Within SOGGA, the W_Mo defect (next to 7 Mo, 6 Nb and 1 V) in Mo3NbV (No. 15) (1 in 18) is found to have a DOS within ~0.4 eV of EF of 0.628 states/eV per atom.

Within r²SCAN, the V_Ge[0] defect (site 2 of 4) in ordered Sn0.5Si2.5Ge2C (No. 156) (36-atom cell) is found to have a DOS within ~0.4 eV of EF of 0.156 states/eV per atom.

BiCu2La5 (No. 140) was studied in r²SCAN, where its DOS within ~0.4 eV of EF equals 1.117 states/eV per atom.

Within PBEsol, Sr substituting for Y in CaYIr4 (F-43m) (1 in 4) is found to have a DOS within ~0.4 eV of EF of 0.793 states/eV per atom.

The V_Hf[0] defect in ordered Hf0.5Zr0.5Ni2 (No. 216) (24-atom cell) was studied in PBEsol, where its DOS within ~0.4 eV of EF equals 0.840 states/eV per atom.

Within r²SCAN+SOC, the Ga_Ir[0] defect in Al2CuGaIr2Ti3 (No. 38) (27-atom cell) is found to have a DOS within ~0.4 eV of EF of 0.531 states/eV per atom.

A neutral Ta-on-Rh antisite in TaV5Rh2 (P-4m2) (32-atom cell) was studied in r²SCAN, where its DOS within ~0.4 eV of EF equals 0.846 states/eV per atom.

Within PBEsol, the Bi_Sb[0] defect in Ag4BiSb (No. 216) (48-atom cell) (remark: doubtful) is found to have a DOS within ~0.4 eV of EF of 0.392 states/eV per atom.

The V_Sb[0] defect (site 1 of 2) in SbSc (No. 194) (32-atom cell) was studied in HSE06, where its DOS within ~0.4 eV of EF equals 0.249 states/eV per atom.

Within r²SCAN, Zr4Zn2O (P-1) is found to have a DOS within ~0.4 eV of EF of 0.731 states/eV per atom.

Within GAM, the P_Te defect (site 2 of 2) in SnTe2Y3 (No. 15) (1 in 12) is found to have a DOS within ~0.4 eV of EF of 0.319 states/eV per atom.

The Hg_Ag defect in AgCa2Mg3 (No. 194) (1 in 6) was studied in PBEsol, where its DOS within ~0.4 eV of EF equals 0.619 states/eV per atom.